DFT-PBE predicts that Cd2HgZn2Se5 (Cm, No. 8) has an average distance from Se to its 4 nearest neighbors of 2.613 angstrom.
DFT-PBE predicts that Cd5HgS3Se3 (Pm, No. 6) has an average distance from Se to its 4 nearest neighbors of 2.677 angstrom.
DFT-r2SCAN gives Zn3CdTe2Se2 (Cmm2, No. 35) an average distance from Se to its 4 nearest neighbors of 2.542 angstrom.
DFT-PBEsol predicts that Mg3TeSe2 (Cmc21, No. 36) has an average distance from Se to its 4 nearest neighbors of 2.576 angstrom.
DFT-PBEsol gives Cd4ZnSe5 (Cm, No. 8) an average distance from Se to its 4 nearest neighbors of 2.593 angstrom.
DFT-PBEsol predicts that Li2H2SeO5 (P21, No. 4) has an average distance from Se to its 4 nearest neighbors of 1.657 angstrom.
DFT-PBE gives Cu3NbSe2S2 (Cmm2, No. 35) an average distance from Se to its 4 nearest neighbors of 2.486 angstrom.
DFT-PBE gives Fe8SeSTe6 (Amm2, No. 38) an average distance from Se to its 4 nearest neighbors of 2.405 angstrom.
DFT-PBEsol gives HgZnSeSO8 (Pm, No. 6) an average distance from Se to its 4 nearest neighbors of 1.667 angstrom and an average distance from S to its 4 nearest neighbors of 1.492 angstrom.
DFT-PBEsol predicts that CdHgZn2Se4 (Pm, No. 6) has an average distance from Se to its 4 nearest neighbors of 2.546 angstrom.
DFT-PBEsol predicts that Hg4S2TeSe (Pm, No. 6) has an average distance from Se to its 4 nearest neighbors of 2.671 angstrom and an average distance from Te to its 4 nearest neighbors of 2.783 angstrom.
DFT-PBEsol gives Hg3ZnSe2Te2 (Cm, No. 8) an average distance from Se to its 4 nearest neighbors of 2.627 angstrom.
DFT-r2SCAN predicts that AgMg2GaSe2S2 (Pmn21, No. 31) has an average distance from Se to its 4 nearest neighbors of 2.558 angstrom.
DFT-r2SCAN predicts that Mg3ZnSe4 (Cm) has an average distance from Se to its 4 nearest neighbors of 2.544 angstrom.
DFT-PBEsol predicts that Mg5HgSSe5 (Cm, No. 8) has an average distance from Se to its 4 nearest neighbors of 2.584 angstrom.
DFT-PBEsol predicts that Cu2ZnSnSeS3 (P1, No. 1) has an average distance from Se to its 4 nearest neighbors of 2.456 angstrom.
DFT-PBE gives In3GaSe5S (P1, No. 1) an average distance from Se to its 4 nearest neighbors of 2.760 angstrom.